Q: What does HISS give for As replacing O (As(O)) in monoclinic HfO2 (P21/c, No. 14) (4-fold Hf-coordinated O site, mean distance 2.20 Å, total magnetic moment 1 μB for q = +4 and 0 μB for q = +3) (remark: it has rearranged away from the named sites; one charge is never the lowest (negative U); an unsure charge correction; such values missed their lab check)?
A: The reorganization energy in charge state +4, from the optimized geometry of charge state +3 is 0.97 eV, the electron–phonon coupling strength (Huang–Rhys factor) in charge state +4, from the geometry of charge state +3 is 26, the effective vibrational energy ħΩ of the charge +4 state along the +4/+3 configuration coordinate is 30 meV, the reorganization energy in charge state +3, from the optimized geometry of charge state +4 is 1.00 eV, the electron–phonon coupling strength (Huang–Rhys factor) in charge state +3, from the geometry of charge state +4 is 27 and the effective vibrational energy ħΩ of the charge +3 state along the +4/+3 configuration coordinate is 30 meV.

Task: estimate the HSE result for the H-P pair (H(i)–P(Si)) in beta-N4Si3 (overall spin moment 0 μB when the defect charge is 0, 1 μB when it is -1) (remark: it has rearranged away from the named sites; one charge is never the lowest (negative U); from an extrapolated curve; such values missed their lab check).
Answer: reorganization energy in charge state -1, from the optimized geometry of charge state 0 1.73 eV and electron–phonon coupling strength (Huang–Rhys factor) in charge state -1, from the geometry of charge state 0 44